First-principles data

| crystal | space group | system | theory | remark | result | experiment |
|---|---|---|---|---|---|---|
| AgF₈GaNi₂ | Cmmm | neutral Vac_F (3-fold site), 24 atoms per supercell | DFT (r2SCAN) | - | mean outward displacement of first-shell atoms from the defect site 0.084 angstrom; maximum atomic displacement in the host lattice 0.211 angstrom | - |
| PtSrZn(100) surface | P4/nmm | slab thickness = 4.3 Å | DFT (r2SCAN) | - | mean density of states in a window of roughly ±0.2 eV centred on EF 0.327 states/eV per atom | - |
| Fe₃MnNb₄ | Im3̄m | - | mBEEF | doubtful: it includes the strain energy of another functional's geometry | mixing enthalpy with respect to Pm3̄m NbMn and Pm3̄m NbFe 10.98 meV/atom | - |
| MgSe₄Zn₃ | P4̄3m | P_Se, 1/16 substitution | hybrid DFT (HSE06) | doubtful: it includes the strain energy of another functional's geometry | substitution energy E_sub 2.92 eV | - |
| CuO (copper(II) oxide) | P4₂/mmc | (001) biaxial strain, ε∥ = +1.5% | revTPSS | - | mean density of states in a window of roughly ±0.4 eV centred on EF 0.554 states/eV per atom | - |
| N₄NbTiZr₂ | P4mm | - | DFT (r2SCAN) | - | cell length a 3.162 angstrom; c-axis length 8.937 angstrom; theoretical density 7.048 g/cm^3; mean nearest-neighbour (NN) spacing 2.163 angstrom; closest atom–atom distance 2.086 angstrom | - |
| TlSnCl₃ (thallium tin trichloride) | R3̄ | Ga_Sn, 1/6 substitution | RS-DDH | - | calculated E_gap (HOMO-LUMO) 2.004 eV; total spin moment per cell 1 Bohr magnetons; maximum atom-resolved spin moment 0.425 Bohr magnetons | - |
| Ga6AsSb5 | R3 | neutral Sb vacancy (site 2 of 3), 24-atom cell, from the pure elements | PET-OMAD-S (machine-learned potential) | - | defect formation enthalpy ΔHf 2.48 eV | - |
| rock-salt MgSe | Fm-3m | Sn substituting for Mg, 1 in 27 | LC-ωPBE | - | calculated widest DOS gap near the Fermi level EF 6.660 eV; calculated E_gap (HOMO-LUMO) 6.660 eV | undoped MgSe (zinc blende, F-43m): band gap 4.05 eV (300 K) |
| Cu₆PdPt₅(001) surface | P2/m | slab thickness = 6.5 Å | vdW-DF2 | - | calculated electronic band gap 0.00 eV | - |
| Pb₂SeTe | P2/m | S_Se (site 2 of 2), 1/6 substitution | DD-r2SCANH | - | calculated E_gap (HOMO-LUMO) 1.036 eV | - |
| TaIr4Al5 | P4/mmm | - | DFT (r2SCAN) | - | mean density of states in a window of roughly ±0.2 eV centred on EF 0.214 states/eV per atom | - |
| N₇Ti₂Zr₅ | I4/mmm | Nb_Ti, Nb doping level: 10% | DFT (r2SCAN) | - | cell length a 3.190 angstrom; c-axis length 31.54 angstrom; average distance from the dopant site to its 6 nearest neighbors 2.303 angstrom; change in cell volume per atom 0.242 % | - |
| AlHfNiPd | P6̄m2 | - | PET-OMat-S (machine-learned potential) | - | K0 151 GPa | - |
| HfS₆TaZr | - | atomically thin sheet | DFT (LDA) | - | mean density of states in a window of roughly ±0.4 eV centred on EF 0.402 states/eV per atom | - |
| Cl₂IRbSn | P2₁/m | - | r2SCAN-L | - | calculated electronic band gap 2.30 eV | - |
| Ba4CaF10 | I4/m | neutral Ba vacancy, 30-atom cell, from the pure elements | r2SCAN+D3(BJ)-ATM | - | defect formation enthalpy ΔHf 14.14 eV | - |
| CrN₂Ni(110) surface | I4̄2d | slab thickness = 4.5 Å | DFT-PBEsol | - | magnetic moment 0.11 Bohr magnetons per atom | - |
| CsNaCd2Sb2 | P-3m1 | (11-20) surface, 12.1 Å film | r2SCAN+D3(BJ)-ATM | - | surface energy 0.40 J/m^2 | - |
| InMg₂N(112̄0) surface | P6₃/mmc | slab thickness = 6.4 Å | DFT (r2SCAN) | doubtful: the cells may differ in a second way, such as a distortion that only some of them made, so their differences needn't come from the stated change | surface energy 1.15 J/m^2 | - |
| CeGe₂Rh₂(100) surface | I4/mmm | slab thickness = 8.2 Å | hybrid DFT (HSE06) | - | mean density of states in a window of roughly ±0.2 eV centred on EF 0.423 states/eV per atom; near-EF spin polarization -2.37 %; maximum atom-resolved spin moment 1.020 Bohr magnetons | - |
| Ti4NbGe3 | I4/mcm | (100) surface, 10.0 Å film | PET-MAD-S 1.6 (machine-learned potential) | - | surface energy 2.27 J/m^2 | - |
| CaCl₂ (calcium chloride) | - | (101)-cut slab, thickness of about 14 Å, with substitution of the outermost Cl by F | optB88-vdW | - | calculated smallest direct gap 5.210 eV | - |
| CdN₃TaZn | C2/m | - | vdW-DF-C09 | doubtful: it includes the strain energy of another functional's geometry | mixing enthalpy with respect to C2/m Cd₂TaN₃ and C2/m Zn₂TaN₃ 12.48 meV/atom | - |